Simulation summary

PBEsol run on NaMg4Sb3 [R-3m] finished: incompressibility = 31 GPa
r2SCAN+SOC run on Al2SbAs [P4/mmm, #123], [110] axis strained uniaxially by +1.2% finished: average DOS within approximately ±0.2 eV of the Fermi level = 0.475 states/eV per atom, ⟨vF⟩ = 6.153 10⁵ m/s, elastic strain energy = 0.962 meV atom⁻¹, uniaxial normal stress (compression negative) = 1.343 GPa
HSE06+D3(BJ) run on Ti2TaS5Se [P3m1, #156], pressurized to 1.5 GPa finished: theoretical band gap Eg = 0.00 eV
LDA run on Sc2Se3 [R-3m, #166] finished: incompressibility = 40 GPa
PBEsol run on GaAlN2 [P-4m2, #115], pressurized to 10 GPa finished: mean atomic volume = 10.4 Å³ per atom
PBEsol run on GdAgGa2Al [I-4m2] finished: formation energy = -0.51 eV per atom
HSE06 run on Ti5VC3N3 [P3m1, #156] finished: mean atomic volume = 9.4 Å³ per atom
GFN1-xTB (tight binding) run on Ga3AlN4 [Amm2, #38], [001] axis strained uniaxially by -1.5% finished: elastic strain energy = 0.879 meV atom⁻¹, uniaxial normal stress (compression negative) = -1.457 GPa